Simulation summary

beta-Si3N4, technetium replacing silicon, charge +1, spin 1, about Cs symmetry, nucleus: Si with 4 N at 1.72 to 1.73 Å, 3.0 Å from the atom with the most spin, mean of 2 alike | r2SCAN on HSE06 geometries | N↑ − N↓ in the atom's Voronoi cell: 0.012 electrons
4H-SiC, pair made of titanium replacing silicon and interstitial carbon, 4H polytype, charge +1, spin 1/2, on the quasi-cubic site of Si, about Cs symmetry, nucleus: Si with 4 C at 1.84 to 1.89 Å, 3.26 Å from the atom with the most spin, mean of 2 alike | r2SCAN on HSE06 geometries (remark: this charge is never the stable one) | N↑ − N↓ in the atom's Voronoi cell: 0.003 electrons
HfO2 (Pca21), Ti on Hf's site next to interstitial O, charge +1, spin 1/2, about C1 symmetry, nucleus: Ti with 8 O at 1.91 to 2.70 Å, part of the defect, 2.16 Å from the atom with the most spin | PBEsol on HSE06 geometries (remark: this charge is never the stable one; the electron may be partly the host's own) | N↑ − N↓ in the atom's Voronoi cell: -0.008 electrons
diamond cubic Si (Fd-3m), In on Si's site next to Pt on Si's site, charge 0, spin 1/2, about Cs symmetry, nucleus: Si with 4 Si at 2.35 to 2.36 Å, 3.76 Å from the atom with the most spin, mean of 2 alike | PBEsol on HSE06 geometries | N↑ − N↓ in the atom's Voronoi cell: 0.025 electrons
GaN, palladium replacing gallium, charge 0, spin 3/2, about C3v symmetry, nucleus: Pd with 4 N at 2.09 Å, part of the defect and with the most spin | r2SCAN on HSE06 geometries | N↑ − N↓ in the atom's Voronoi cell: 1.383 electrons
HfZrO4 (Pc), La on Zr's site next to W on Hf's site, polar orthorhombic phase, Hf and Zr in alternate (001) planes, charge -3, spin 1, about C1 symmetry, nucleus: Zr with 7 O at 2.06 to 2.22 Å, 3.46 Å from the atom with the most spin | PBEsol on HSE06 geometries | N↑ − N↓ in the atom's Voronoi cell: 0.014 electrons
rutile SnO2 (P42/mnm), Al on Sn's site next to Al on Sn's site, charge 0, spin 1, about C1 symmetry, nucleus: Sn with 6 O at 2.06 to 2.10 Å, 3.54 Å from the atom with the most spin | hybrid DFT (HSE06) | N↑ − N↓ in the atom's Voronoi cell: -0.001 electrons | PAW-sphere s spin population of the atom: -0.001 electrons | l = 1 component of the spin population in the atom's PAW sphere: -0.001 electrons
zircon (ZrSiO4), pair made of nitrogen replacing oxygen and nitrogen replacing oxygen, charge +1, spin 1/2, about C1 symmetry, nucleus: Si with 3 O at 1.62 Å and 1 N at 1.77 Å, 2.57 Å from the atom with the most spin | hybrid DFT (HSE06) (remark: a lower, rearranged state exists) | N↑ − N↓ in the atom's Voronoi cell: 0.027 electrons | PAW-sphere s spin population of the atom: 0.007 electrons | l = 1 component of the spin population in the atom's PAW sphere: 0.016 electrons | d-orbital spin population in the atom's PAW sphere: 0.007 electrons
β-Ga2O3, molybdenum replacing gallium, charge 0, spin 3/2, on the Ga site with 6 O at a mean 2.00 Å, about Cs symmetry, nucleus: Mo with 6 O at 2.06 to 2.13 Å, part of the defect and with the most spin | DD-PBE0 on HSE06 geometries | N↑ − N↓ in the atom's Voronoi cell: 2.457 electrons
cubic Y2O3 (Ia-3), Ge on Y's site next to N on O's site, charge +3, spin 1/2, on the Y site with 6 O at a mean 2.28 Å, about C1 symmetry, nucleus: Y with 5 O at 2.16 to 2.28 Å, 3.27 Å from the atom with the most spin | hybrid DFT (HSE06) | N↑ − N↓ in the atom's Voronoi cell: 0.003 electrons | l = 1 component of the spin population in the atom's PAW sphere: 0.001 electrons
anatase TiO2 (I41/amd), vanadium (V, which isn't a vacancy) on Ti's site, charge -1, spin 1, about C2v symmetry, nucleus: Ti with 6 O at 1.93 to 2.01 Å, 3.0 Å from the atom with the most spin, mean of 2 alike | r2SCAN on HSE06 geometries | N↑ − N↓ in the atom's Voronoi cell: 0.012 electrons
zinc-blende GaP (F-43m), N on P's site next to a vacancy of Ga, charge -2, spin 1/2, about C1 symmetry, nucleus: P with 4 Ga at 2.36 to 2.38 Å, 3.94 Å from the atom with the most spin | PBEsol on HSE06 geometries | N↑ − N↓ in the atom's Voronoi cell: 0.028 electrons
α-quartz SiO2, pair made of magnesium replacing silicon and a lithium interstitial defect, charge +1, spin 1, about C2 symmetry, nucleus: Si with 4 O at 1.60 to 1.63 Å, 3.69 Å from the atom with the most spin, mean of 2 alike | r2SCAN on HSE06 geometries (remark: the ground state is unsure) | N↑ − N↓ in the atom's Voronoi cell: -0.001 electrons
ZnGaInO4 (P2/m, no. 10), pair made of tungsten replacing indium and a fluorine interstitial defect, Ga and Zn ordered in rows, charge +1, spin 1/2, on the In site with 6 O at a mean 2.19 Å, about Cs symmetry, nucleus: W with 6 O at 1.74 to 2.08 Å, part of the defect and with the most spin | r2SCAN on HSE06 geometries (remark: sensitive to the k-mesh) | N↑ − N↓ in the atom's Voronoi cell: 0.740 electrons
baddeleyite (ZrO2), pair made of germanium replacing zirconium and niobium replacing zirconium, charge 0, spin 1/2, about C1 symmetry, nucleus: Zr with 7 O at 2.05 to 2.28 Å, 3.65 Å from the atom with the most spin | PBEsol on HSE06 geometries (remark: this charge is never the stable one) | N↑ − N↓ in the atom's Voronoi cell: 0.014 electrons
zinc-blende GaAs (F-43m), C on As's site next to Ga on As's site, charge 0, spin 1/2, about Cs symmetry, nucleus: Ga with 1 Ga at 2.38 Å and 3 As at 2.45 to 2.47 Å, 2.38 Å from the atom with the most spin | r2SCAN on HSE06 geometries (remark: probably depends on the cell's size) | N↑ − N↓ in the atom's Voronoi cell: -0.002 electrons
hafnon (HfSiO4), pair made of fluorine replacing oxygen and a hydrogen interstitial defect, charge -1, spin 1/2, about C1 symmetry, nucleus: O with 1 Si at 1.65 Å and 2 Hf at 2.16 to 2.22 Å, 4.43 Å from the atom with the most spin | r2SCAN on HSE06 geometries (remark: this charge is never the stable one) | N↑ − N↓ in the atom's Voronoi cell: 0.002 electrons
AlN, pair made of hafnium replacing aluminum and hafnium replacing aluminum, charge -1, spin 1/2, about Cs symmetry, nucleus: Al with 4 N at 1.85 to 1.91 Å, 3.34 Å from the atom with the most spin, mean of 2 alike | hybrid DFT (HSE06) | N↑ − N↓ in the atom's Voronoi cell: 0.003 electrons | l = 1 component of the spin population in the atom's PAW sphere: 0.001 electrons
α-Al2O3, pair made of fluorine replacing oxygen and hafnium replacing aluminum, charge -1, spin 1/2, about C1 symmetry, nucleus: Hf with 5 O at 2.05 to 2.37 Å and 1 F at 2.11 Å, part of the defect and with the most spin | DD-PBE0 on HSE06 geometries | N↑ − N↓ in the atom's Voronoi cell: 0.514 electrons
Ge, pair made of a substitutional nitrogen dopant and a substitutional silicon dopant, at the measured lattice, charge 0, spin 1/2, about Cs symmetry, nucleus: Ge with 4 Ge at 2.45 Å, 6.17 Å from the atom with the most spin, mean of 2 alike | DD-PBE0 on HSE06 geometries | N↑ − N↓ in the atom's Voronoi cell: 0.020 electrons
hexagonal La2O3, nickel replacing lanthanum, charge 0, spin 3/2, about C3v symmetry, nucleus: Ni with 4 O at 1.86 to 1.94 Å, part of the defect and with the most spin | hybrid DFT (HSE06) | N↑ − N↓ in the atom's Voronoi cell: 2.076 electrons | PAW-sphere s spin population of the atom: 0.006 electrons | l = 1 component of the spin population in the atom's PAW sphere: 0.027 electrons | d-orbital spin population in the atom's PAW sphere: 1.986 electrons
C (Fd-3m), Be on C's site next to interstitial C, charge -1, spin 1/2, about C1 symmetry, nucleus: C with 4 C at 1.44 to 1.57 Å, 2.26 Å from the atom with the most spin | r2SCAN on HSE06 geometries (remark: this charge is never the stable one) | N↑ − N↓ in the atom's Voronoi cell: 0.045 electrons
zinc-blende InP (F-43m), O on P's site next to Si on In's site, charge +1, spin 1/2, about Cs symmetry, nucleus: In with 1 O at 2.27 Å and 3 P at 2.55 to 2.65 Å, 4.02 Å from the atom with the most spin | r2SCAN on HSE06 geometries (remark: this charge is never the stable one) | N↑ − N↓ in the atom's Voronoi cell: 0.042 electrons
zinc-blende SiGe (F-43m), Ag on Si's site, an ordered alloy, charge 0, spin 1/2, about Cs symmetry, nucleus: Ge with 3 Si at 2.36 to 2.38 Å and 1 Ag at 2.47 Å, 4.09 Å from the atom with the most spin | hybrid DFT (HSE06) (remark: not the lowest state that a search found; not HSE06's ground state; may be spin-contaminated; sensitive to the k-mesh) | N↑ − N↓ in the atom's Voronoi cell: 0.145 electrons | PAW-sphere s spin population of the atom: 0.012 electrons | l = 1 component of the spin population in the atom's PAW sphere: 0.077 electrons | d-orbital spin population in the atom's PAW sphere: 0.001 electrons